Calculated properties

Within r2SCAN, Ba4BiAu7F32 in P1 is found to have a shear modulus of 8 GPa and a Young's modulus of 22 GPa.
GaGeO₃ in P3̄1m was studied in DD-RSH-CAM with spin-orbit coupling, where its calculated band gap equals 5.37 eV.
PtN₂ in Pa3̄ was studied in r2SCAN, without spin-orbit coupling, over all directions, where its mean electron mass equals 0.60 m_e.
Within r2SCAN, SnMgLi₂S₄(010) surface in Pmn2₁ is found to have a surface energy of 0.25 J/m2.
Hf₇N₈ in Fm3̄m was studied in r2SCAN, where its net moment equals 0.00 μB/atom.
NbInO₃(210) surface in Fd3̄m was studied in r2SCAN (remark: perhaps lowered by a distortion), where its surface energy equals 0.66 J/m2.
Within r2SCAN+rVV10, InZnCsSe₃ in Cmcm is found to have a density of 5.32 g/cm³, an energy above competing phases of 50 meV/atom and a cohesive energy of 3.20 eV/atom.
Within r2SCAN, Hf₃CaN₄(011̄8) surface in R3̄m (remark: on (01−18), with the saddle 0.62 eV below the gas) is found to have a barrier to splitting gaseous H2O in r2SCAN of 0.00 eV.
Within r2SCAN+U, Cr₂TeO₆ in P4₂/mnm is found to have a shear modulus of 117 GPa and a Young's modulus of 299 GPa.
Within r2SCAN+rVV10, Ga₃MgCe(110) surface in I4̄m2 is found to have a work function of 3.89 eV.
Within r2SCAN, B at an interstitial site (Bᵢ) in PdMgEu in Pnma is found to have a binding energy of one added B atom of -1.38 eV, a volume that one added B atom takes up of 10.4 Å³ and a change of the cell's net moment with one B atom added of 0.99 μB.
L12 InSc₃ was studied in r2SCAN, where its density equals 4.48 g/cm³, its energy above competing phases equals 17 meV/atom, its cohesive energy equals 3.98 eV/atom and its states at Fermi level equals 0.60 per eV per atom. Experiment gives InSc3 (hexagonal, P63/mmc) a density of 4.38 g/cm³.
TiSi2-type TiGe₂ was studied in r2SCAN, where its shear modulus equals 91 GPa and its Young's modulus equals 219 GPa.
Within HSE06+D3, BiAlCdTe in R3m is found to have a net moment of 0.00 μB/atom.
A neutral Ir vacancy (V_Ir) in IrCa₂ in Fm3̄m (Ir-rich limit) was studied in r2SCAN, where its defect formation energy equals 0.35 eV.
Within r2SCAN, C1b NiMnSb(111) surface is found to have a surface energy of 1.38 J/m2.
Ge₂SiSe₆ in I4̄2d was studied in r2SCAN+rVV10, where its bulk modulus equals 25 GPa.
Within r2SCAN, a neutral Al vacancy (V_Al) in Al₃Ag₂Ca in P6/mmm (Al-rich limit) is found to have a defect formation energy of 1.16 eV.
pyrochlore V₂Lu₂O₇ was studied in r2SCAN, where its energy of formation equals -3.21 eV/atom.
RhW₁₅C₁₆ in Fmm2 was studied in r2SCAN, where its net moment equals 0.00 μB/atom.
fcc Pb(211) surface was studied in r2SCAN+rVV10, where its surface energy equals 0.51 J/m2. Experiment gives Pb (fcc, Fm-3m) a mean surface energy of 0.56 J/m².
A neutral C vacancy (V_C) in Hf₄ThC₅ in R3̄m (C-rich limit) was studied in r2SCAN, where its defect formation energy equals 0.33 eV.
AlZnAu₂ in Fm3̄m was studied in r2SCAN, where its density equals 12.77 g/cm³, its energy above competing phases equals 67 meV/atom, its cohesive energy equals 3.23 eV/atom and its states at Fermi level equals 0.22 per eV per atom.
Within r2SCAN+rVV10, Ga₂Sc₅Sb(105) surface in I4/mcm is found to have a surface energy of 1.36 J/m2.